Simulation summary

According to LDA, antipolar orthorhombic Pbca HfO$_2$ with 6.25% uncompensated O vacancies on the O sites (Hf$_{32}$O$_{60}$ periodic cell, no epitaxial constraint, relaxed lattice) (remark: not checked against measurements) has a pseudocubic lattice parameter, shortest axis of 4.940 Å, a b$_{pc}$ (a$_{pc}$ ≤ b$_{pc}$ ≤ c$_{pc}$) of 4.954 Å and a largest pseudocubic lattice parameter of 5.184 Å.